DFT results

We ran transition-state theory on optB88-vdW//r²SCAN+rVV10 on the reaction O-H* + MoO2Cl2 → O-MoO2Cl* + HCl at a full inhibitor layer of aniline (bound by aniline + OH* → C6H6N* + H2O; 4.5 per nm²) on amorphous Al<sub>2</sub>O<sub>3</sub> with 7.2 OH/nm² (1.11 nm² supercell, gas pressure 10 Pa) (remark: not checked against measurements; an unconfirmed saddle; one patch of a glass that a learned potential made; the slab has a lower form; with estimated vibrations) and found that its log10 of the net rate per site in s⁻¹, ignoring competing reactions (250 °C) is -15.4, its log10 of the net rate per site in s⁻¹, ignoring competing reactions (400 °C) is -12.0 and its log10 of the net rate per site in s⁻¹, ignoring competing reactions (550 °C) is -9.8.

We ran transition-state theory on ωB97M-V//r²SCAN+rVV10 on the reaction HfCp(NMe2)3 → Hf(C5H5)(NMe2)2* + NMe2* (opening one of the surface's Si-O bonds; HfCp(NMe2)3 = (cyclopentadienyl)tris(dimethylamido)hafnium) on dried amorphous SiO2, with strained, exposed Si and 1.4 free OH per nm² (1.45 nm² cell, gas at 10 Pa) (remark: r2SCAN+rVV10 missed its lab check on sticking probabilities; a lower path may exist; an unconfirmed saddle; one patch of a glass that a learned potential made; the adsorbed molecule has a nearly broken bond; the slab has a lower form; with estimated vibrations) and found that its log10 of the net rate per site in s⁻¹, ignoring competing reactions (150 °C) is 1.4, its log10 of the net rate per site in s⁻¹, ignoring competing reactions (250 °C) is 3.9, its log10 of the net rate per site in s⁻¹, ignoring competing reactions (350 °C) is 4.0 and its log10 of the net rate per site in s⁻¹, ignoring competing reactions (450 °C) is 4.0.

We ran transition-state theory on rev-vdW-DF2//r²SCAN+rVV10 on the reaction N-H* + AlHMe2 → N-AlMe2* + H2 (AlHMe2 = hydridodimethylaluminium) on a-Si<sub>3</sub>N<sub>4</sub> with 4.3 NH<sub>2</sub>/nm² and 4.3 NH/nm² (1.16 nm² supercell, gas pressure 10 Pa) (remark: this method missed its lab check on sticking probabilities; a higher saddle may lie on the way; its edge-sharing tetrahedra may be unusually reactive; one patch of a glass that a learned potential made; the slab has a lower form) and found that its log10 of the net rate per site in s⁻¹, ignoring competing reactions (150 °C) is 4.5, its log10 of the net rate per site in s⁻¹, ignoring competing reactions (250 °C) is 4.5, its log10 of the net rate per site in s⁻¹, ignoring competing reactions (350 °C) is 4.4 and its log10 of the net rate per site in s⁻¹, ignoring competing reactions (450 °C) is 4.4.

We ran transition-state theory on rev-vdW-DF2//r²SCAN+rVV10 on the reaction Ru(dmbd)(CO)3 → Ru(dmbd)(CO)2* + CO* (Ru(dmbd)(CO)3 = tricarbonyl(2,3-dimethylbutadiene)ruthenium) at a full inhibitor layer of ethanol (bound by EtOH → C2H5O* + ½ H2; 6.7 per nm²), less one molecule per cell, on bare TiN(100) surface (1.78 nm² supercell, gas pressure 10 Pa) (remark: not checked against measurements; its electronic state is in doubt; the product can fall back, so it assumes a further step that takes 1 s; with estimated vibrations) and found that its log10 of the net rate per site in s⁻¹, ignoring competing reactions (150 °C) is -22.6, its log10 of the net rate per site in s⁻¹, ignoring competing reactions (250 °C) is -21.1 and its log10 of the net rate per site in s⁻¹, ignoring competing reactions (350 °C) is -20.3.